Calculated properties

GFN1-xTB (tight binding) run on ZrWS4 in P-6m2 (remark: doubtful: it relaxed to a cell whose proportions differ from the given one's by over 8%) finished: C33 = 78.66 GPa, C44 = 9.02 GPa
r2SCAN+rVV10 run on MgCdHgSe3 in P3m1 finished: C33 = 80.40 GPa, C44 = 12.47 GPa, Poisson's ratio from the Hill-averaged bulk and shear moduli = 0.373, longitudinal wave velocity of the polycrystalline aggregate = 3.544 km s⁻¹, S-wave velocity of the polycrystalline material = 1.595 km s⁻¹, θ_D from elastic constants = 176.6 K
PBEsol run on ZrGeO4 in I-4m2 finished: C33 = 262.1 GPa, C44 = 40.03 GPa, Poisson's ratio from the Hill-averaged bulk and shear moduli = 0.361, longitudinal wave velocity of the polycrystalline aggregate = 7.139 km s⁻¹, S-wave velocity of the polycrystalline material = 3.330 km s⁻¹, θ_D from elastic constants = 482.2 K
LDA run on Rb2CaZnF6 in P4/mmm finished: C33 = 164.2 GPa, C44 = 30.46 GPa
PBE run on GaSc2N3 in P3m1 finished: C33 = 136.9 GPa, C44 = 64.82 GPa, Poisson's ratio from the Hill-averaged bulk and shear moduli = 0.337, longitudinal wave velocity of the polycrystalline aggregate = 7.054 km s⁻¹, S-wave velocity of the polycrystalline material = 3.495 km s⁻¹, θ_D from elastic constants = 489.9 K
PBEsol run on Cu2GaScO4 in P-3m1 finished: C33 = 440.5 GPa, C44 = 22.88 GPa
PBE run on LiBiTe2 in R-3m finished: C33 = 44.80 GPa, C44 = 16.08 GPa, Poisson's ratio from the Hill-averaged bulk and shear moduli = 0.256, longitudinal wave velocity of the polycrystalline aggregate = 2.864 km s⁻¹, S-wave velocity of the polycrystalline material = 1.641 km s⁻¹, θ_D from elastic constants = 174.7 K
PBEsol run on ordered NaCl0.5Br0.5 in R-3m finished: C33 = 37.15 GPa, C44 = 17.22 GPa, Poisson's ratio from the Hill-averaged bulk and shear moduli = 0.263, longitudinal wave velocity of the polycrystalline aggregate = 3.888 km s⁻¹, S-wave velocity of the polycrystalline material = 2.206 km s⁻¹, θ_D from elastic constants = 252.6 K
PBE run on CaAl2Si2-type BaCd2As2 finished: C33 = 76.06 GPa, C44 = 23.16 GPa, Poisson's ratio from the Hill-averaged bulk and shear moduli = 0.252, longitudinal wave velocity of the polycrystalline aggregate = 3.638 km s⁻¹, S-wave velocity of the polycrystalline material = 2.094 km s⁻¹, θ_D from elastic constants = 227.2 K
PW91 run on KCaI3 (potassium calcium iodide) in P4/mbm finished: C33 = 37.79 GPa, C44 = 6.76 GPa, Poisson's ratio from the Hill-averaged bulk and shear moduli = 0.299, longitudinal wave velocity of the polycrystalline aggregate = 2.787 km s⁻¹, S-wave velocity of the polycrystalline material = 1.493 km s⁻¹, θ_D from elastic constants = 139.8 K
PBEsol run on Ca4Bi2O in I4/mmm finished: C33 = 86.39 GPa, C44 = 24.49 GPa, Poisson's ratio from the Hill-averaged bulk and shear moduli = 0.236, longitudinal wave velocity of the polycrystalline aggregate = 4.091 km s⁻¹, S-wave velocity of the polycrystalline material = 2.404 km s⁻¹, θ_D from elastic constants = 268.2 K
PBE run on Lu2PN in P4/mmm finished: C33 = 254.8 GPa, C44 = 78.22 GPa, Poisson's ratio from the Hill-averaged bulk and shear moduli = 0.181, longitudinal wave velocity of the polycrystalline aggregate = 4.964 km s⁻¹, S-wave velocity of the polycrystalline material = 3.098 km s⁻¹, θ_D from elastic constants = 391.3 K